Calculated properties

compound & system & functional & shortest bond from adsorbate Si to surface N [Å] \\
\hline
SiH3(NEt2) adsorbed on bare TiN(100) & undissociated, 0.86 molecules/nm² & rev-vdW-DF2 & 1.76 \\